compound & case & functional & remark & result \\
\hline
unsupported (110) slab of rutile GeO2 (space group P42/mnm) containing 4 cation layers & 2×1 slab model with a 36 Å² cross section, 1 H2O added to each of its two faces & one-shot HSE06 on r2SCAN+rVV10 orbitals and geometries & this method missed its lab check; sensitive to the arrangement of H; the k-mesh can miss a band edge & ionisation energy (from the bulk band edge, mean of both faces) 8.27 eV \\
gaseous Ga(EtCp)⁺ & doublet, cation of: (ethylcyclopentadienyl)gallium & ωB97X-D3(BJ) & - & zero-point energy 3.777 eV \\
Co (0001), bare & reaction Mo(NMe2)4 → Mo(NMe2)3* + NMe2* (Mo(NMe2)4 = tetrakis(dimethylamido)molybdenum), 10 Pa gas pressure, 0.84 nm² cell & transition-state theory on rev-vdW-DF2//r2SCAN+rVV10 & this method missed its lab check on sticking probabilities; crowded by its periodic images & log10 of the rate constant of the reaction from the adsorbed state in s⁻¹ (250 °C) 9.6 \\
the antiphase boundary on (3 1 0) with displacement vector 1/2[1 -1 1] in CsCl-type NiAl & - & r2SCAN & - & radius of the largest interstitial hole, to the nearest nucleus 1.71 Å \\
gaseous c-C3F6O & name: hexafluoropropylene oxide & ωB97M-V//ωB97X-D3(BJ) & - & change in the cation's energy on relaxing from the neutral's geometry (the cation is rearranged) -2.01 eV \\
gaseous RuMeCl & name: chloro(methyl)ruthenium & binary-encounter-Bethe (BEB) theory on Hartree-Fock orbitals with an ωB97M-V threshold & not checked against measurements; Hartree-Fock's electronic state may differ from DFT's; a ground state's spin is unsure & total electron-impact ionization cross section at 10 eV 0.0808 Å²; total electron-impact ionization cross section at 12 eV 0.414 Å²; total electron-impact ionization cross section at 15 eV 1.73 Å²; total electron-impact ionization cross section at 20 eV 4.34 Å²; total electron-impact ionization cross section at 30 eV 7.75 Å²; total electron-impact ionization cross section at 50 eV 10.4 Å² \\
the aqueous cleavage of the Si-N bond of Si(OH)F2-NHSiH3 (a cluster model of silicon nitride) by HF with H3O⁺ & 3 further explicit waters, etchant at 1 mol/L, its parts already together, associative path & r2SCAN-D4/SMD//B3LYP-D4 & this method missed its lab check & Gibbs energy of the reactant complex relative to the separated reactants (25 °C) 23.5 kJ/mol; Gibbs energy of the first transition state relative to the separated reactants (Si-F forms and 2 H transfers, 25 °C) 46.1 kJ/mol; Gibbs energy of the first intermediate relative to the separated reactants (adduct, 25 °C) 18.6 kJ/mol; Gibbs energy of the second intermediate relative to the separated reactants (adduct, 25 °C) -21.8 kJ/mol; Gibbs energy of the product complex relative to the separated reactants (25 °C) -52.9 kJ/mol \\
isolated neutral Cd–Re atom pair & lowest electronic state located, positive if the negative end points away from Re & scalar-relativistic r2SCAN & - & dipole moment (0.9 Å apart) 0.82 D; dipole moment (1 Å apart) 1.18 D; dipole moment (1.1 Å apart) 1.54 D; dipole moment (1.2 Å apart) 1.63 D; dipole moment (1.3 Å apart) 1.30 D; dipole moment (1.4 Å apart) 0.78 D \\
InGaZnO4 (amorphous, low density, 5.24 g/cm³) & O atom (bonded to 1 In and 3 Zn; 3.10 Å from the defect) at an O vacancy holding one H (charge -1; as H on metal; the missing O was bonded to 1 Ga and 2 Zn; nearest metals Zn at 1.6 Å, Ga at 1.7 Å, Zn at 2.1 Å, Zn at 2.8 Å and Zn at 3.7 Å) & LAK on r2SCAN geometries & such values missed their lab check; a learned potential made the glass; it may ionize in a larger cell; metals trap two of the electrons, and in HSE06 such forms are almost never as stable as charge +1 & quadrupole coupling C_Q of ¹⁷O 1.50 MHz \\
rutile TiO2 supercell (8 formula units) containing 2 interstitial H plus 2 Al substituting for Ti & minimum-energy configuration among those examined, symmetry P1, at zero applied stress & r2SCAN+rVV10 & not checked against measurements & share of O in the valence band edge 0.97; share of Ti in the conduction band edge 0.92; share of O in the conduction band edge 0.07 \\
interstitial O solute at the asymmetric 53° boundary with planes (12 -10 -2 3) and (-4 -6 10 13) in hcp Ru & number 118 of 161 candidate sites, most stable first, ranked by a machine-learned force field, solute areal density 0.77 nm⁻² & r2SCAN & - & shortest O-Ru distance 1.95 Å; Bader charge of the O solute -1.00 e; Voronoi volume of the O solute 9.6 Å³ \\
a Si dangling bond (backed by three O) near the interface of SiO2 on Si0.75Ge0.25(001) strained to Si & 3.6 Å into the amorphous SiO2 from interface 2, total charge 0, reaction: Si-H + H2O → Si-OH + H2 & r2SCAN+rVV10 & one path at one site in one model; the products have a lower arrangement; not checked against measurements & reverse barrier 2.00 eV; reaction energy (final less initial state) -0.50 eV \\